Neutral Va(Zr) (next to 5 Ge, 6 Pd and 4 Zr) in ZrPdGe (P2_1/m, no. 11) (36-atom supercell, elemental reference states) was studied in r2SCAN, where its formation energy equals 3.3 eV. Zn(Mn) in Mn (Fm-3m, no. 225) (sublattice concentration 1/27) was studied in PBEsol+DMFT, where its largest paramagnetic-state d-shell local moment at long times equals 0.601 μ_B and its maximum instantaneous local moment of a d shell equals 2.116 μ_B. Within HSE06, MnCo3Al4 (P4/mmm) (remark: doubtful: it includes the strain energy of another functional's geometry) is found to have an enthalpy of formation of -0.4 eV per atom. Mg3RhPt2In3(10-10) (P-62m, no. 189) (slab thickness = 13.3 Å) was studied in HSE06, where its calculated energy gap equals 0.0 eV. Within r2SCAN, In2GaAl3N6 (R3, no. 146) is found to have a calculated largest energy gap near the Fermi level of 1.965 eV and a calculated energy separation between the highest filled and lowest empty states of 1.965 eV. The (010) surface of Ba2SrWO6 (C2/m) (12.0 Å film) was studied in rMS-RPBEl, where its ionization potential equals 4.7 eV. Within PBEsol, xenotime-type ScAsO4(110) (slab thickness = 7.1 Å) is found to have a CBM depth below vacuum of 4.6 eV. Cs2Li3I5 (C2/m, no. 12) was studied in r2SCAN, where its atomic volume equals 39 Å3/atom.